First-principles data

Al2Ni (space group P-3m1) / MACE-MPA-0 (machine-learned potential) / formation energy from the elements: -0.3 eV atom⁻¹
AlIn4As3Sb2 (space group Cm) / DFT (PBEsol) / formation energy from the elements: -0.2 eV atom⁻¹
In2Al2GaAs5 (space group C2) / PET-MAD-S 1.6 (machine-learned potential) / formation energy from the elements: -0.5 eV atom⁻¹
HP3-SiS2 / SevenNet-l3i5+D3(BJ) (machine-learned potential) / formation energy from the elements: -0.7 eV atom⁻¹; vs experiment: SiS2 (Ibam): formation enthalpy = -250.6 kJ/mol, or -0.8658 eV/atom (298 K)